Cd5ZnSSe5 (Pm), neutral Cd vacancy (site 5 of 5), 24-atom cell, from the pure elements / GGA-PBE / formation energy: 3.3 eV
Bi2Sb2S3TeSe2 (Pm, No. 6) / r2SCAN+D3(BJ) / hole mass (harmonic mean over directions): 0.499 m_e / energy of mixing from Bi2Sb2S3Te3 and Bi2Sb2S3Se3 in the R3m structure: 3.491 meV/atom
AlIn5N4P2 (Cm, No. 8) / PET-MAD-S 1.6 (machine-learned potential) / volume: 17 Å³ per atom
ZnSn5O6 (Pm, No. 6) / PBE+D3(BJ) / bulk modulus: 36 GPa